Simulation summary

When the (Ca_Ga–F_N) defect complex in gallium(III) nitride (GaN) (charge 0, spin 1/2, about C1 symmetry, nucleus: Ga with 3 N at 1.96 Å, with the most spin) is calculated with PBEsol on HSE06 geometries (remark: this charge is never the stable one), the nuclear quadrupole coupling constant (NQCC) of gallium-69 is 29.6 MHz and the site spin magnetisation (Voronoi-cell integration) is 0.353 electrons.